With LDA (VWN), we obtain for cubic GeTiO3 (remark: doubtful) an electron effective mass of 0.59 electron masses. With r²SCAN, we obtain for MgSnN2 (space group P3m1) (on the lattice of MgGeN2) a bulk modulus of 247 GPa. With PET-OMat-S (machine-learned potential), we obtain for Cd2Zn2S3Se (space group P3m1) a bulk modulus of 56 GPa. With PBE, we obtain for antiperovskite Mn3PdN (space group Pm-3m) (remark: not the ground state) a bulk modulus of 154 GPa. With r²SCAN, we obtain for ZrNbN2 (space group P4/mmm) (+2.4% equibiaxial strain in (001)) a density of states within about 0.2 eV of the Fermi level of 0.466 states/eV per atom and a mean in-plane stress, positive in tension of 13.35 GPa. Calculations on Ir2Sb (space group Fm-3m) with AM05 yield a lowest optical phonon at the zone centre (negative if imaginary) of 154.4 cm⁻¹. With PBE, we obtain for ordered Hf0.5Zr0.5O2 (space group Pmmn) (+1.6% equibiaxial strain in (001)) (remark: doubtful) a hole mass (harmonic mean over directions) of 1.447 m_e. Calculations on sulfur (space group P3_221) with PBE yield a shear modulus (Hill average) of 3.70 GPa, a Young's modulus (Hill average) of 9.27 GPa, an elastic constant C11 of 1.72 GPa, an elastic constant C12 of 0.61 GPa and an elastic constant C13 of 1.03 GPa. Experiment gives S (Fddd) a Young's modulus of 19.5 GPa. Experiment gives S (orthorhombic, Fddd) a shear modulus of 5.3 GPa (single crystal, 298 K, isotropic aggregate value).